First-principles data

Q: What does DD-RSH-CAM give for a barium-on-aluminum substitution (BaAl) in normal spinel MgAl2O4?
A: The distance from the Ba atom to its nearest neighbour, O (charge +2) is 2.30 Å, the displacement of the Ba atom from the lattice site (charge +2) is 0.20 Å, the distance from the Ba atom to its nearest neighbour, O (charge +1) is 2.30 Å, the displacement of the Ba atom from the lattice site (charge +1) is 0.20 Å, the distance from the Ba atom to its nearest neighbour, O (charge 0) is 2.30 Å and the displacement of the Ba atom from the lattice site (charge 0) is 0.19 Å.